First-principles data

| Crystal | Space group | Case | Functional | Remark | Result |
|---|---|---|---|---|---|
| La$_4$Mg$_3$Ga | No. 166 | under 1 GPa | r²SCAN | - | mean atomic volume 29.3 Å^3/atom |
| RbC | No. 189 | lattice parameters set to CsC values | PBEsol | - | wavenumber of the lowest-lying optical phonon at the Brillouin zone centre (negative if imaginary) 29.31 1/cm; ⟨ε$_∞$⟩ 2.710; mean long-wavelength refractive index 1.646; birefringence Δn (n$_e$ − n$_o$) 0.087 |
| MgGa$_2$S$_2$Te$_2$ | No. 5 | - | HSE06 | - | mean atomic volume 27.4 Å^3/atom |
| AuGaTe$_2$ | No. 122 | - | PBEsol | - | calculated band-gap energy 0.00 eV |
| CaMg$_2$Pt$_3$ | No. 123 | - | PET-OMat-S (machine-learned potential) | - | elastic stiffness c44 58.96 GPa; Poisson's ratio (Hill) 0.328; aggregate compressional wave velocity V$_P$ 3.829 km s⁻¹; aggregate shear-wave velocity V$_S$ 1.938 km s⁻¹; Debye temperature from elastic constants 249.6 K |
| HfZr$_3$V$_4$N$_4$ | No. 107 | - | MACE-MPA-0 (machine-learned potential) | - | wavenumber of the lowest-lying optical phonon at the Brillouin zone centre (negative if imaginary) 128.4 1/cm |
| CsMg4PAs2 | P4/mmm | - | MACE-MPA-0 (machine-learned potential) | - | mean atomic volume 26.9 Å^3/atom |
| MgNi$_2$Al | No. 123 | - | LAK | doubtful: it includes the strain energy of another functional's geometry | E$_{form}$ -0.34 eV atom⁻¹ |
| GeSn$_3$ | No. 122 | - | PBEsol | - | E$_{form}$ 0.02 eV atom⁻¹ |
| Mg$_3$Cu$_2$Ag$_3$ | No. 189 | - | SevenNet-0 (machine-learned potential) | - | elastic stiffness c44 22.52 GPa; Poisson's ratio (Hill) 0.345; aggregate compressional wave velocity V$_P$ 4.022 km s⁻¹; aggregate shear-wave velocity V$_S$ 1.958 km s⁻¹; Debye temperature from elastic constants 253.6 K |
| Li$_2$Al$_2$SeTe$_3$ | No. 156 | lattice parameters set to In$_2$Al$_2$SeTe$_3$ values | HSE06 | - | calculated min. direct gap 0.205 eV |
| BaLi$_2$Te$_2$ | No. 139 | - | r²SCAN | - | mean atomic volume 28.7 Å^3/atom |